First-principles data

| Crystal | Space group | Method | Result |
|---|---|---|---|
| rhombohedral lithium lanthanum selenide LiLaSe2 | R-3m, No. 166 | HSE06 | ρ_calc 4.886 g/cm^3; mean nearest-neighbor separation 2.942 angstrom; a-axis lattice constant 4.286 angstrom; lattice parameter c 19.47 angstrom; Se-site bond length averaged over the 6 nearest neighbours 2.960 angstrom |
| tetragonal lanthanum yttrium lithium sulfide LaY4LiS8 | I-4, No. 82 | r2SCAN | ρ_calc 4.251 g/cm^3; mean nearest-neighbor separation 2.738 angstrom; a-axis lattice constant 8.378 angstrom; lattice parameter c 8.437 angstrom; average distance from La to its 8 nearest neighbors 2.949 angstrom; average distance from Y to its 8 nearest neighbors 2.899 angstrom |
| monoclinic barium strontium magnesium phosphide BaSrMgP2 | Cm, No. 8 | r2SCAN | ρ_calc 3.579 g/cm^3; mean nearest-neighbor separation 2.811 angstrom; a-axis lattice constant 16.69 angstrom; b-axis length 4.410 angstrom; lattice parameter c 7.847 angstrom; cell angle beta (conventional cell) 90.49 ° |
| Li2CdSiSeSTe2 | Cm | r2SCAN | ρ_calc 4.133 g/cm^3; mean nearest-neighbor separation 2.392 angstrom; a-axis lattice constant 8.217 angstrom; b-axis length 8.611 angstrom; lattice parameter c 7.171 angstrom; cell angle beta (conventional cell) 124.5 ° |
| MgSnO3 | Pnma | r2SCAN | ρ_calc 5.782 g/cm^3; mean nearest-neighbor separation 2.038 angstrom; a-axis lattice constant 5.398 angstrom; b-axis length 7.730 angstrom; lattice parameter c 5.259 angstrom; Sn-site bond length averaged over the 6 nearest neighbours 2.064 angstrom |
| cubic intermetallic MoNiCuAl | F-43m, No. 216 | r2SCAN | ρ_calc 7.810 g/cm^3; mean nearest-neighbor separation 2.568 angstrom; a-axis lattice constant 5.930 angstrom; Mo-site bond length averaged over the 8 nearest neighbours 2.568 angstrom |
| CsRbHfBr4I2 | Cm | r2SCAN | ρ_calc 4.579 g/cm^3; mean nearest-neighbor separation 2.937 angstrom; a-axis lattice constant 13.78 angstrom; b-axis length 7.874 angstrom; lattice parameter c 7.900 angstrom; cell angle beta (conventional cell) 124.8 ° |
| SrCuSi | P63/mmc | r2SCAN | ρ_calc 4.383 g/cm^3; mean nearest-neighbor separation 2.682 angstrom; a-axis lattice constant 4.083 angstrom; lattice parameter c 9.407 angstrom; Si-site bond length averaged over the 3 nearest neighbours 2.357 angstrom |
| monoclinic magnesium copper nitride Mg2CuN2 | C2/m, No. 12 | r2SCAN | ρ_calc 3.702 g/cm^3; mean nearest-neighbor separation 1.942 angstrom; a-axis lattice constant 10.61 angstrom; b-axis length 4.005 angstrom; lattice parameter c 6.996 angstrom; cell angle beta (conventional cell) 122.2 ° |
| orthorhombic intermetallic TaVW2 | Imm2, No. 44 | r2SCAN | ρ_calc 15.84 g/cm^3; mean nearest-neighbor separation 2.706 angstrom; a-axis lattice constant 3.159 angstrom; b-axis length 4.447 angstrom; lattice parameter c 8.949 angstrom; V-site bond length averaged over the 14 nearest neighbours 2.915 angstrom |
| PbMnBr2I2 | C2/m | r²SCAN+D3(BJ) | ρ_calc 5.389 g/cm^3; mean nearest-neighbor separation 2.832 angstrom; a-axis lattice constant 14.89 angstrom; b-axis length 4.229 angstrom; lattice parameter c 7.520 angstrom; cell angle beta (conventional cell) 118.4 ° |
| hexagonal titanium palladium silicide TiPdSi | P-62m, No. 189 | r2SCAN | ρ_calc 6.842 g/cm^3; mean nearest-neighbor separation 2.507 angstrom; a-axis lattice constant 6.411 angstrom; lattice parameter c 3.731 angstrom; Pd-site bond length averaged over the 12 nearest neighbours 2.756 angstrom |
| monoclinic SSeZr4 | C2/m, No. 12 | r2SCAN | ρ_calc 6.213 g/cm^3; mean nearest-neighbor separation 2.695 angstrom; a-axis lattice constant 24.96 angstrom; b-axis length 3.479 angstrom; lattice parameter c 6.037 angstrom; cell angle beta (conventional cell) 103.9 ° |
| orthorhombic Fe6Ge2SiSn3 | Immm, No. 71 | PBEsol | ρ_calc 9.201 g/cm^3; mean nearest-neighbor separation 2.550 angstrom; a-axis lattice constant 4.179 angstrom; b-axis length 5.927 angstrom; lattice parameter c 12.60 angstrom; average distance from Ge to its 8 nearest neighbors 2.578 angstrom |
| trigonal strontium calcium sulfide SrCa2S3 | P-3m1, No. 164 | r2SCAN | ρ_calc 2.965 g/cm^3; mean nearest-neighbor separation 2.892 angstrom; a-axis lattice constant 4.114 angstrom; lattice parameter c 10.09 angstrom; S-site bond length averaged over the 6 nearest neighbours 2.910 angstrom |
| tetragonal Cd2SiTe4 | I-42m, No. 121 | r2SCAN | ρ_calc 5.182 g/cm^3; mean nearest-neighbor separation 2.616 angstrom; a-axis lattice constant 6.571 angstrom; lattice parameter c 11.33 angstrom; Cd-site bond length averaged over the 4 nearest neighbours 2.844 angstrom |